DFT results

crystal; case; theory; remark; result
C5H4C2H5 adsorbate layer on the ruthenium (0001) surface; simulation cell of 1.59 nm² in the surface plane; RPBE//rev-vdW-DF2; not checked against measurements; "mean energy of formation per adsorbate from CH₄(g) and H₂(g) at 0.6 per nm² 7.27 eV; mean energy of formation per adsorbate from CH₄(g) and H₂(g) at 1.3 per nm² 7.32 eV; mean energy of formation per adsorbate from CH₄(g) and H₂(g) at 1.9 per nm² 7.38 eV; mean energy of formation per adsorbate from CH₄(g) and H₂(g) at 2.5 per nm² 7.50 eV; mean energy of formation per adsorbate from CH₄(g) and H₂(g) at 3.1 per nm² 8.11 eV; mean energy of formation per adsorbate from CH₄(g) and H₂(g) at 4.4 per nm² 8.86 eV"
W(110) bearing a layer of W adatoms; simulation cell of 1.14 nm² in the surface plane; rev-vdW-DF2; "not checked against measurements; lies above a mixture of thinner and denser layers in rev-vdW-DF2"; "mean energy of formation per adsorbate from W(s) at 3.5 per nm² 0.91 eV; mean energy of formation per adsorbate from W(s) at 5.3 per nm² 0.81 eV; mean energy of formation per adsorbate from W(s) at 7.0 per nm² 0.56 eV; mean energy of formation per adsorbate from W(s) at 8.8 per nm² 0.51 eV; mean energy of formation per adsorbate from W(s) at 10.5 per nm² 0.34 eV; mean energy of formation per adsorbate from W(s) at 12.3 per nm² 0.22 eV"
C5H5 adsorbed on Mo(321); simulation cell of 1.67 nm² in the surface plane; rev-vdW-DF2; "not checked against measurements; a forced packing, past saturation"; "mean energy of formation per adsorbate from CH₄(g) and H₂(g) at 4.8 per nm² 4.54 eV; mean energy of formation per adsorbate from CH₄(g) and H₂(g) at 5.4 per nm² 5.04 eV"
an adlayer of atomic C on Si/Ti-terminated C54-TiSi2(131) (axes a < b < c); 1.11 nm² cell; RPBE//rev-vdW-DF2; "not checked against measurements; the surface itself rearranges; at best metastable in rev-vdW-DF2"; mean energy of formation per adsorbate from CH₄(g) and H₂(g) at 11.8 per nm² 2.38 eV